CsCl-type cadmium(II) oxide, p-type carriers
functional: r2SCAN with spin–orbit coupling
remark: The undoped crystal's own electrons and holes change the coefficient by 10 μV/K or more up to 10²¹ per cm³ at 300 K, up to 10²¹ at 600 K and up to 10²¹ at 900 K, and the second set's often at heavier doping and lower temperature too. Those values hang on the overlap, and on giving electrons and holes the same relaxation time. r2SCAN can close a real gap. HSE06 gives these bands no gap
Seebeck coefficient (1e+18 cm⁻³ doping, 300 K): 13 uV/K
Seebeck coefficient (1e+19 cm⁻³ doping, 300 K): 14 uV/K
Seebeck coefficient (1e+20 cm⁻³ doping, 300 K): 22 uV/K
Seebeck coefficient (1e+21 cm⁻³ doping, 300 K): 58 uV/K

SrV2O6 in C2/c, holes
functional: HSE06 with spin–orbit coupling
remark: The holes are so heavy that they may hop rather than move in bands, which the calculation assumes
Seebeck coefficient (1e+18 cm⁻³ doping, 300 K): 766 uV/K
Seebeck coefficient (1e+19 cm⁻³ doping, 300 K): 567 uV/K
Seebeck coefficient (1e+20 cm⁻³ doping, 300 K): 370 uV/K
Seebeck coefficient (1e+21 cm⁻³ doping, 300 K): 183 uV/K

AgBiMo2O8 in I-4m2, No. 119, p-type carriers
functional: HSE06 with spin–orbit coupling
Seebeck coefficient (1e+18 cm⁻³ doping, 300 K): 670 uV/K
Seebeck coefficient (1e+19 cm⁻³ doping, 300 K): 472 uV/K
Seebeck coefficient (1e+20 cm⁻³ doping, 300 K): 277 uV/K
Seebeck coefficient (1e+21 cm⁻³ doping, 300 K): 101 uV/K

Gd2S3-type scandia, negative charge carriers (e⁻)
functional: r2SCAN with spin–orbit coupling
Seebeck coefficient (1e+18 cm⁻³ doping, 300 K): -473 uV/K
Seebeck coefficient (1e+19 cm⁻³ doping, 300 K): -278 uV/K
Seebeck coefficient (1e+20 cm⁻³ doping, 300 K): -110 uV/K
Seebeck coefficient (1e+21 cm⁻³ doping, 300 K): -28 uV/K